Computed values

the nickel tin nitride NiSnN₂ (space group I-42d, no. 122) was studied in MACE-MPA-0 (machine-learned potential), where its bulk elastic modulus equals 110 GPa.

HfZr2VTe8 (space group C2/m) was studied in r²SCAN+rVV10, where its formation energy equals -0.87 eV atom⁻¹.

Ga₄Al₂As₃Bi₃ (space group P3m1, no. 156) (strained +1.8% in shear between [11-20] and [0001]) was studied in SevenNet-0 (machine-learned potential), where its strain energy equals 0.428 meV atom⁻¹ and its shear stress σs equals 0.270 GPa.

Within HSE, Mg3Ga2O6 (space group R3m) (on the lattice of Mg3In2O6) is found to have an effective mass of electrons of 0.29 m0.